crystal & space group & theory & result \\
\hline
tetragonal GeSi$_2$P$_4$ & P$\bar{4}$2m & DFT (r2SCAN) & bulk modulus 73 GPa \\
triclinic AgSF & P$\bar{1}$ & DFT (r2SCAN) & unscreened plasma energy of free electrons 2.00 eV; least unscreened plasma energy over polarisations 0.47 eV; lowest plasmon 3.01 eV; width of clear window above plasmon 0.00 eV; sunlight absorbed by an opaque piece 59 %; daylight through a 10 nm film 56 % \\
K4In3RuO8 & R-3m & r2SCAN shifted to the HSE06 gap & refractive index at 589 nm (across c) 2.08; refractive index at 589 nm (along c) 1.89 \\
monoclinic TlPb$_2$NpBr$_8$ & P2/m & r2SCAN+U & electrons per atom (filled shells, Tl 6s) 2.0; band centre from the valence band top (filled shells, Tl 6s) -3.78 eV; electrons per atom (filled shells, Tl 6p) 0.8; electrons per atom (filled shells, Pb 6s) 2.0; band centre from the valence band top (filled shells, Pb 6s) -7.26 eV; electrons per atom (filled shells, Pb 6p) 1.3 \\
tetragonal Mn$_4$Pd$_3$Au$_8$ & P4/mmm & DFT (r2SCAN) & sizes of spin moments (with spin-orbit coupling, Mn) 4.29 μB; net spin moment (with spin-orbit coupling) 18.36 μB per formula unit \\
hexagonal Hf$_4$GaC$_2$P & P$\bar{6}$m2 & DFT (r2SCAN) & field gradient Vzz (Ga) -16.5 ×10²¹ V/m²; field gradient's asymmetry (Ga) 0.00; quadrupole coupling size (Ga) 68.3 MHz; highest NQR line (Ga) 34.1 MHz; field gradient Vzz (C) 0.23 ×10²¹ V/m²; field gradient's asymmetry (C) 0.00 \\
hexagonal Mg$_2$Ni$_3$P & P6$_3$/mmc & DFT (r2SCAN) & volume 12.6 Å³/atom \\
KSrTiBr6 & Cc & hybrid DFT (HSE06) & sizes of the largest moments within atomic spheres (Ti) 0.87 μB \\